Calculated properties

Crystal	Symmetry	System	Method	Result
Sc₂Te₂S	R3̄m	-	vdW-DF-cx	electronic density of states near the Fermi level (within about 0.2 eV) 0.109 states/eV per atom
ZrTa2C	Cmmm	+1% biaxial strain in the (001) plane	optPBE-vdW	electronic density of states near the Fermi level (within about 0.2 eV) 0.565 states/eV per atom; average vF 3.458 10⁵ m/s; strain energy 4.080 meV/atom; average in-plane normal stress (+ tensile, − compressive) 3.980 GPa
Pd₂In₃	P3̄m1	+2% uniaxial strain along [11-20], other dimensions held	r2SCAN	electronic density of states near the Fermi level (within about 0.2 eV) 0.288 states/eV per atom; strain energy 3.585 meV/atom; longitudinal stress in uniaxial tension (+) or compression (−) 2.711 GPa
Ti₂TaAl₅	Pmmm	-	PBEsol	electronic density of states near the Fermi level (within about 0.2 eV) 0.420 states/eV per atom; shear modulus (VRH average) 86.72 GPa; Young's modulus (Voigt–Reuss–Hill average) 211.8 GPa; Voigt-Reuss-Hill Poisson ratio ν_VRH 0.221; isotropic aggregate VP 6.680 km/s; speed of sound (shear waves, polycrystal) 3.997 km/s